DFT results

monoclinic hafnium oxide, F-S pair (F_O–S_O), net charge +1, at the O lattice position having 3 Hf atoms 2.04 to 2.14 Å away by r2SCAN (remark: such values missed their lab check, which had only other elements; the frozen core may make Hf's shifts 10 to 20% too large) => initial-state chemical shift of the hafnium 4f binding energy for one atom 1.9 Å from the centre of the defect, referenced to the perfect lattice 0.34 eV, initial-state chemical shift of the hafnium 4f binding energy for one atom 2.6 Å from the centre of the defect, referenced to the perfect lattice 0.57 eV, initial-state chemical shift of the hafnium 4f binding energy for one atom 2.9 Å from the centre of the defect, referenced to the perfect lattice 0.47 eV, initial-state chemical shift of the hafnium 4f binding energy for one atom 3.0 Å from the centre of the defect, referenced to the perfect lattice 0.33 eV, initial-state chemical shift of the hafnium 4f binding energy for one atom 3.7 Å from the centre of the defect, referenced to the perfect lattice 0.14 eV